{"compound": "*Nb(CH2)(CH3)2Cl2 → *Nb(CH3)2Cl2 + *CH2 on the Si-terminated (10-12) facet of NbSi2", "method": "harmonic transition-state theory on rev-vdW-DF2", "remark": "this method missed its lab check on barriers; the surface itself rearranges; the barrier may be far too high, as the path may not begin at the reactant's lowest pose", "log10 kb (s⁻¹ per site, unit coverages) at 300 °C": -3.4}